First-principles data

AlMgRbP₂ (space group No. 10) (temperature: 300, mass of: Rb, mass: 39.1) was studied in Boltzmann equation in r2SCAN, with Rb's mass set to 39.1, where its average lattice thermal conductivity at 300 K (BTE, r2SCAN) with the atomic mass of one element changed equals 5.66 W m-1 K-1, its r2SCAN Boltzmann-transport lattice thermal conductivity κl along the best-conducting direction at 300 K after mass substitution on one element equals 8.04 W m-1 K-1, its lattice thermal conductivity along the least conductive direction at 300 K (BTE, r2SCAN, one element's atomic mass modified) equals 2.73 W m-1 K-1, its r2SCAN-BTE phonon thermal conductivity anisotropy factor (highest/lowest direction) at 300 K after changing the atomic mass of one element equals 2.95, its orientationally averaged lattice thermal conductivity κl at 300 K with monoisotopic elements and mass substitution on one species (Peierls–Boltzmann equation, r2SCAN) equals 5.73 W m-1 K-1 and its average frequency-normalised phonon broadening at 300 K from Boltzmann transport in r2SCAN with a modified mass for one element equals 0.95 %.